DFT results

Formula & Case & Method & Result \\
\hline
hexagonal GaN & (Sn_Ga + F_i) complex, charge 0, Cs symmetry, local vibrational mode: the 6th highest of 6, in a phonon gap & r²SCAN & fraction of the mode's kinetic energy localized on the defect's F atom 0.50; squared amplitude of the normalized mass-weighted eigenvector on a Ga atom 2.00 Å from the defect F 0.10; squared amplitude of the normalized mass-weighted eigenvector on a Ga atom 2.01 Å from the defect F 0.09; squared amplitude of the normalized mass-weighted eigenvector on a Sn atom 2.04 Å from the defect F 0.03; fraction of the mode's kinetic energy on one N atom 2.42 Å from the defect F atom 0.02; tilt of the defect F atom's oscillation direction away from the c-axis 24 degrees \\
4H-CSi & (P_Si + N_i) complex, 4H polytype, charge +1, C1 symmetry, local vibrational mode: the highest of 4, mainly a stretch of C-N & r²SCAN & squared amplitude of the normalized mass-weighted eigenvector on a C atom 1.36 Å from the defect N 0.53; fraction of the mode's kinetic energy localized on the defect's N atom 0.47; tilt of the defect N atom's oscillation direction away from the c-axis 55 degrees \\